According to HSE, hexagonal PrO(NO₃) in P-62c, no. 190 (remark: 4f levels left out) has a theoretical minimum direct energy gap of 3.26 eV.
At the HSE level, orthorhombic RbCuTe in Cmcm, no. 63 shows a theoretical minimum direct energy gap of 2.97 eV.
According to HSE, LiNbO3-type zinc metatitanate has a theoretical minimum direct energy gap of 4.64 eV. When ZnTiO3 (R-3) is measured, the band gap is 3.1 eV.
At the HSE level, double perovskite LiBa₂OsO₆ shows a theoretical minimum direct energy gap of 1.15 eV.
According to HSE, tetragonal NiSi₅P₄ in I-4, no. 82 has a theoretical minimum direct energy gap of 1.37 eV.
At the r²SCAN level, ZnAl2SiN4 in Pnma shows a theoretical minimum direct energy gap of 4.19 eV.
At the r2SCAN+U+rVV10 level, rhombohedral Co₂(SeO₃)(TeO₃) in R-3, no. 148 shows a theoretical minimum direct energy gap of 2.69 eV.
According to HSE, tetragonal AgCu₂AsS₄ in I-4, no. 82 has a theoretical minimum direct energy gap of 1.22 eV, a theoretical E_g^SOC of 1.20 eV, a density of 4.57 g/cm^3 and a formation energy ΔE_cp relative to the most competing phases of 30 meV atom⁻¹.